Calculated properties

HISS predicts that an O vacancy with 2 Al in place of Zr and Hf beside it near the interface of orthorhombic Hf0.5Zr0.5O2(100) on amorphous SiO2 (0.7 Å into the orthorhombic Hf0.5Zr0.5O2 from interface 1) (remark: one site in one model; one charge is only metastable; the same calculation in HSE06 missed its lab check) has an ε(0/-1) − E_VBM (orthorhombic Hf0.5Zr0.5O2) of 6.76 eV.